Simulation summary

| Crystal | System | Theory | Remark | Anion vertical detachment energy (the anion is in loosely held pieces) [eV] |
|---|---|---|---|---|
| gaseous CoCp(NMe3) | name: (cyclopentadienyl)(trimethylamine)cobalt | r2SCAN-D4//ωB97X-D3(BJ) | not checked against measurements; the ion is at best metastable | 1.20 |
| gaseous Fe(CO)4(N2) | name: tetracarbonyl(dinitrogen)iron | ωB97M-V//ωB97X-D3(BJ) | not checked against measurements | 2.65 |